First-principles data

Ni₈SiB₂ [C2/m] was studied in r2SCAN, where its cell volume per atom equals 10 A^3/atom. ordered ZrTe₀.₅Se₁.₅ [Cc] was studied in r2SCAN+rVV10, where its me* equals 0.46 mₑ.